DFT results

* BuSH adsorbed on amorphous HfO2 with 6.7 OH per nm², intact molecule, surface coverage 0.84 nm^-2: rev-vdW-DF2//r2SCAN+rVV10 (remark: not checked against measurements; one small patch, and a learned potential made the glass) adsorption energy (negative if bound) -0.93 eV
* Y in place of Hf paired with a vacancy of O at the head-to-tail 90° domain wall on (011) in polar orthorhombic (Pca21) HfO2, a twin that exchanges b and c, by the operation (a,c,b), charge +1, defect at (0, 0, 0) and (0.25, -0.25, -0.25) of the non-polar parent's cell, 3-fold O site, one defect per 74 Å² of wall, wall moving with oxygen staying in its cation tetrahedron: LDA on r2SCAN+rVV10 geometries (remark: not checked against measurements) barrier for the same area of wall without the defect 0.088 eV